At the HSE06 on r2SCAN+rVV10 geometries level, a free-standing (101) film of 8 cation layers cut from polar orthorhombic (Pca21) HfO2 (polar axis c, with 1 HF taken up on each face per 36 Å² cell) (remark: not checked against measurements; includes the effect of the field from its faces' net charge) shows an excess energy per surface area (mean of both faces, relative to the crystal and free HF at 0 K) of 0.646 J/m², an energy relative to the bulk monoclinic (P21/c) phase and free HF at 0 K of 256.0 meV per cation and an energy change from the bare film (per HF taken up, negative if favorable) of -2.901 eV.